formula & space group & functional & result \\
\hline
Al3Be2Hf3Ni & #189 & r²SCAN & unscreened free-carrier plasma energy ħω_p 3.15 eV; lowest principal unscreened plasma frequency 3.06 eV; lowest bulk plasmon energy 16.81 eV; opaque-surface solar absorptance α_sol 45 %; daylight transmission at 10 nm thickness 18 %; hyperbolic window width 0.00 eV \\
CaGa2O4 & #40 & r²SCAN & mh* along a 1.0 mₑ; effective mass of holes in the b direction 1.3 mₑ; effective hole mass along the crystallographic c axis 4.8 mₑ \\
PrTbH2I4 & P-6m2 & r2SCAN+rVV10 & formation energy per atom -1.4 eV atom⁻¹ \\
CsO7PaV2 & #123 & r2SCAN shifted to the HSE06 gap & ordinary index no at 589 nm (E ⊥ c) 2.44; refractive index for 589 nm light polarised parallel to the c-axis 2.47 \\
AlMgRh2 & #225 & r²SCAN & λ at the reflectance dip 430 nm; dip reflectance 40 % \\
F5RaSc & #63 & r²SCAN & average Bader volume per Ra atom 25.6 Å³; average Bader volume per Sc atom 8.2 Å³; average Bader volume per F atom 13.3 Å³ \\
CH3Cl & #36 & r2SCAN+rVV10 & Vzz(C) 5.15 ×10²¹ V/m²; C-site field-gradient asymmetry parameter 0.01; Vzz(Cl) 34.6 ×10²¹ V/m²; Cl-site field-gradient asymmetry parameter 0.01; size of the Cl NMR quadrupolar coupling CQ 68.3 MHz; max. NQR freq. (Cl) 34.1 MHz \\
GdPdZn & #189 & r²SCAN & gadolinium 5d density of states at the Fermi energy per eV per gadolinium atom 1.02; gadolinium 4f density of states at the Fermi energy per eV per gadolinium atom 0.060; palladium 4d density of states at the Fermi energy per eV per palladium atom 0.14; zinc 3d density of states at the Fermi energy per eV per zinc atom 0.007 \\